MnCo in Pm-3m by r2SCAN+DMFT at 600 K with a fixed double counting, paramagnetic, with an assumed rate for phonons → ρ(T = 600 K) calculated within DMFT 103 micro-ohm cm, paramagnetic DMFT Seebeck coefficient at 600 K 19 μV K⁻¹
Fe8VZr3 in R3m by r2SCAN+DMFT at 600 K with a fixed double counting, paramagnetic, with an assumed rate for phonons → ρ(T = 600 K) calculated within DMFT 101 micro-ohm cm
AlCo6Fe5 in Immm by r2SCAN+DMFT at 600 K with a fixed double counting, paramagnetic, with an assumed rate for phonons → ρ(T = 600 K) calculated within DMFT 125 micro-ohm cm, DMFT Seebeck coefficient at 600 K -8 μV K⁻¹
AsCo2LaN in Cmcm by r2SCAN+DMFT at 600 K with a fixed double counting, paramagnetic, with an assumed rate for phonons (remark: with mostly assumed scattering) → ρ(T = 600 K) calculated within DMFT 105 micro-ohm cm